{"formula": "GaB2P3", "sg": "Imm2, No. 44", "xc": "PBEsol", "hole effective mass (harmonic mean over directions) [m_0]": 0.276, "Hill shear modulus [GPa]": 104.5, "Young's modulus (Voigt–Reuss–Hill average) [GPa]": 248.3, "Poisson's ratio (Hill)": 0.188, "empirically estimated Vickers hardness [GPa]": 15.78}